| Formula | Space group | measured | Functional | Remark | Formation energy from the elements [eV per atom] |
|---|---|---|---|---|---|
| Zn₂RuY₃ | P4/mmm | - | DFT-PBEsol | - | -0.35 |
| La2Al2TeSe3 | Pm | - | optPBE-vdW | - | -1.36 |
| Al₅Ru₃ | Cmm2 | - | DFT-HSE06 | doubtful: it includes the strain energy of another functional's geometry | -0.56 |
| BaSiF₆ | Fm-3m | BaSiF6 (R-3m): formation enthalpy -2894 kJ/mol (298 K) | AM05 | - | -3.50 |
| InZr₂N | R-3m | - | OFR2 | - | -1.21 |
| Tl₄HgCd₃Cl₄ | I-42m | - | DFT (LDA) | doubtful: it includes the strain energy of another functional's geometry | -0.54 |
| GaSc3AlN5 | P1 | - | PET-MAD-S 1.6 (machine-learned potential) | - | -1.54 |
| Ni₁₀SnMn | C2/m | - | DFT-HSE06 | doubtful: the cell isn't fully relaxed | -0.18 |
| Sc3ZrCu2 | P4/mmm | - | PET-OMat-S (machine-learned potential) | - | -0.18 |
| BaCu2O4 | I41/a | - | DFT-HSE06 | doubtful: it includes the strain energy of another functional's geometry | -1.15 |
| AlGa₂BAs₄ | P3m1 | - | DFT-HSE06 | doubtful: it includes the strain energy of another functional's geometry | -0.23 |
| AlPtTa | Imma | - | optPBE-vdW | - | -0.64 |
| Cu₂Pt₆CaSr₃ | R3m | - | r²SCAN+SOC | doubtful: it includes the strain energy of another functional's geometry | -0.77 |
| Sn₂Al₃RhZr₃ | P-62m | - | PET-OMat-S (machine-learned potential) | - | -0.57 |
| SnCu₂MgTe₄ | I-4 | - | DFT-PBEsol | - | -0.26 |
| BaAu2 | P6/mmm | - | DFT-HSE06 | - | -0.72 |
| HgPtTi | P4/nmm | - | SG4 | - | -0.50 |
| Zn₅HgMg₂Se₈ | P3m1 | - | DFT (LDA) | doubtful: it includes the strain energy of another functional's geometry | -0.71 |
| RbGaPH | P3m1 | - | DFT-r2SCAN | - | -0.47 |
| ZnCd₃Te₄ | P-4m2 | - | MS1 | - | -0.44 |
| La3Cd2 | I4/mmm | - | r²SCAN+SOC | - | -0.29 |
| BiCo₄In₄Sb₃ | P-43m | - | MACE-MPA-0 (machine-learned potential) | - | -0.01 |
| CaScB4 | P6/mmm | - | DFT-r2SCAN | - | -0.57 |
| YLi₅O₄ | C2/m | - | DFT-PBEsol | - | -2.14 |
| Pt₂Si | Fm-3m | Pt2Si (I4/mmm): formation enthalpy -213 kJ/mol (298 K) | LAK | - | -0.74 |
| Ta₂Se | P4/nmm | - | HSE06+D3(BJ) | - | -0.59 |
| Zn₄HgTe₅ | P3m1 | - | SOGGA | - | -0.28 |
| NbTi3Sb2P2 | P3m1 | - | DFT (LDA) | doubtful: it includes the strain energy of another functional's geometry | -0.92 |
| Zn₄S₂SeTe | I-4 | - | PET-MAD-S 1.6 (machine-learned potential) | - | -0.85 |
| Ir₂RuNb | P4/mmm | - | SCAN | - | -0.57 |
| BiLu₂Te | R-3m | - | DFT-HSE06 | - | -1.13 |
| TiNb3B4 | Cm | - | SevenNet-l3i5 (machine-learned potential) | - | -0.81 |